DFT results

transition-state theory on r²SCAN+rVV10 predicts that the etch step (*O)3Si(OH) + HF(g) → (*O)3SiF + H2O(g) (HF replacing OH) on amorphous SiO2 surface with 1.4 free OH/nm² (Si site with initial Si-O bond lengths of 1.62, 1.64, 1.64 and 1.66 Å, cleavage of the 1.62 Å bond, 1.45 nm² surface cell) (remark: this method missed its lab check on barriers; one patch of a glass that a learned potential made; one site of one small amorphous model; other bonds change too; the surface is metastable, as it has a lower form) has a log₁₀[r(1 Torr, 25 °C)/s⁻¹] for reaction from the gas phase (r per free site) of -7.1, a log₁₀[r(1 Torr, 250 °C)/s⁻¹] for reaction from the gas phase (r per free site) of -3.2, a log₁₀[r(1 Torr, 600 °C)/s⁻¹] for reaction from the gas phase (r per free site) of -1.1, a log10(k/s⁻¹) for barrier crossing from the adsorbed state at 25 °C of -4.2, a log10(k/s⁻¹) for barrier crossing from the adsorbed state at 250 °C of 2.6 and a log10(k/s⁻¹) for barrier crossing from the adsorbed state at 600 °C of 6.2. transition-state theory on ωB97M-V//r²SCAN+rVV10 gives the reaction Si3H8(g) + H* → SiH3* + Si2H6(g) (exchange with a surface group; the molecule's Si atom gives one of its own H atoms to the leaving group, and takes the surface's) at a surface Si atom on H-covered Si(001)-2×1, strained by −1.5% in its plane (2.29 nm² cell) (remark: not checked against measurements; a higher saddle may lie on the way) a log10 of the gas-surface reaction rate in s⁻¹ per free site at a reactant gas pressure of 1 Torr and 400 °C of -9.9, a log10 of the gas-surface reaction rate in s⁻¹ per free site at a reactant gas pressure of 1 Torr and 600 °C of -7.2, a log10 of the gas-surface reaction rate in s⁻¹ per free site at a reactant gas pressure of 1 Torr and 800 °C of -5.5, a log10 of the gas-surface reaction rate in s⁻¹ per free site at a reactant gas pressure of 1 Torr and 1000 °C of -4.3, a log10(k/s⁻¹) from the adsorbed state at 400 °C of -2.0 and a log10(k/s⁻¹) from the adsorbed state at 600 °C of 1.5.